DFT results

formula; symmetry; method; remark; formation energy per atom [eV/atom]; observed
orthorhombic SiPtO4; Cmmm; GGA-PBEsol; -; -1.59; -
rhombohedral SnSrAg2Cl6; R3; MACE-MPA-0 (machine-learned potential); -; -1.33; -
orthorhombic SnCa2O4; Pbam; vdW-DF-cx; -; -2.82; -
tetragonal Rh2MgSrN2; P4/mmm; PET-OMAD-S (machine-learned potential); -; -0.30; -
orthorhombic NbTa2MoC4; Pmmm; PET-OMAD-S (machine-learned potential); -; -0.47; -
tetragonal GaInCuLiTe4; I-4; r2SCAN meta-GGA; -; -0.55; -
LuSeF; P4/nmm; SevenNet-l3i5 (machine-learned potential); -; -2.81; -
trigonal MgSrO2; P3_121; GGA-PBEsol; -; -2.66; -
cubic SnZnBa2; Fm-3m; MS1; -; -0.47; -
rhombohedral WV2B6; R-3m; GGA-PBEsol; -; -0.59; -
triclinic Hg4Mg2Se3S3; P1; rSCAN; doubtful: it includes the strain energy of another functional's geometry; -0.67; -
tetragonal Al5RhTi; P4/mmm; mBEEF; -; -0.63; -
triclinic Ni3Ru3W2MoNb3; P-1; HSE06 hybrid DFT; -; -0.07; -
monoclinic Ga2La4Si3Ge3; C2; WC; doubtful: it includes the strain energy of another functional's geometry; -0.73; -
monoclinic PbSnC3Si3; Pm; HSE06 hybrid DFT; -; 0.63; -
trigonal Mg2BaP2; P-3m1; PET-OMat-S (machine-learned potential); -; -0.94; -
orthorhombic Pd2NiSc9; Immm; PET-OMat-S (machine-learned potential); -; -0.37; -
monoclinic GaAgSeTe; Cc; HSE06 hybrid DFT; -; -0.48; -
cubic AgNiZr2; Fm-3m; PET-OMat-S (machine-learned potential); -; -0.11; -
PtCuPSe2; Cmc21; HSE06 hybrid DFT; -; -0.48; -
W3TiC4; Pmm2; DFT-LDA; doubtful: it includes the strain energy of another functional's geometry; -0.23; -
monoclinic Cu2Ir3CoBa2; Pm; GGA-PBEsol; -; -0.04; -
Ag3CuS2; R-3m; SCAN+rVV10; -; -0.07; -
TiWS2Se2; Cm; SCAN+rVV10; doubtful: it includes the strain energy of another functional's geometry; -0.92; -
CeAg2Ga; Fm-3m; r2SCAN meta-GGA; -; -0.25; -
orthorhombic Sc4As3Te; Cmmm; r2SCAN meta-GGA; -; -1.57; -
orthorhombic Cd4Se3Te; Pmmm; GGA-PBEsol; -; -0.41; -
rhombohedral Al4BP5; R3m; PET-MAD-S 1.6 (machine-learned potential); -; -0.51; -
tetragonal In2Sc4C; I4/mmm; HSE06 hybrid DFT; doubtful: it includes the strain energy of another functional's geometry; -0.55; -
rhombohedral ZrTi2WC4; R3m; HSE06 hybrid DFT; doubtful: it includes the strain energy of another functional's geometry; -0.74; -
hexagonal CrSi2; -; GGA-PBEsol; -; -0.47; formation enthalpy -77.4 kJ/mol (298.15 K)
Ni2GeO4; Fd-3m; HSE06 hybrid DFT; -; -1.65; -